Calculated properties

| Formula | Space group | Method | Remark | Result |
|---|---|---|---|---|
| AlOCl on Bi2Se3 | - | HSE06 with r²SCAN's spin-orbit shift | - | computed energy gap of Bi₂Se₃ 0.915 eV; computed energy gap of AlOCl 7.51 eV |
| molybdenum nickel phosphide MoNiP₂ | No. 194 | r²SCAN | - | elastic shear modulus 117 GPa; modulus of elasticity 294 GPa |
| Fm-3m Au(111) contact to Fm-3m HoN(100) | - | r²SCAN+rVV10 with HSE06 band edges | this method failed a lab check: a barrier's change between two metals on one substrate; 4f levels left out | Schottky barrier height for electrons 0.0790 eV; Schottky barrier height for holes 0.750 eV |
| RaGeS₃ | No. 14 | HSE06 | - | computed bandgap energy 3.51 eV |
| P212121 As2O5(100) on F-43m InP(100) | - | r²SCAN+rVV10 with HSE06 band edges | - | valence band offset ΔEv (positive if lower in InP) -3.19 eV; conduction band offset ΔEc (positive if lower in InP) -0.785 eV |
| I4/mcm AgAuF4(100) on Pa-3 SrN2O6(100), fit 2 | - | r²SCAN+rVV10 | - | separation work 0.427 J m⁻²; closest atomic contact across the interface 2.34 angstrom; potential step due to the interface dipole -0.355 eV |
| Pb(001) on LaOBr(001) (matlockite structure) | - | r²SCAN+rVV10 | this method failed a lab check: a work of adhesion's change between two substrates | ideal work of separation (W_sep) 0.230 J m⁻²; min(W_sep, 2γ_metal) 0.235 J m⁻²; wetting angle θ 120 deg |
| Fm-3m CaS(100)/P4/nmm ThOS(001) stack | - | r²SCAN+rVV10 with HSE06 band edges | - | valence band offset ΔEv (positive if lower in ThOS) 0.131 eV; conduction band offset ΔEc (positive if lower in ThOS) 1.68 eV |